Computed values

1. Fe5CoGe6 (P2/m): DFT (r2SCAN) density 7.40 g/cm³, energy above competing phases 77 meV/atom, cohesive energy 4.27 eV/atom, states at Fermi level 0.46 per eV per atom